First-principles data

When C₄H₉Cl₂F₃O₃PSeSb (space group #14) is calculated with optB88-vdW, the harmonic average of the effective mass of holes over crystal directions is 3.298 m_e. When Nb₂VS₄Te₂ (space group #156) is calculated with optPBE-vdW, the total magnetic moment per atom is 0.14 μB per atom.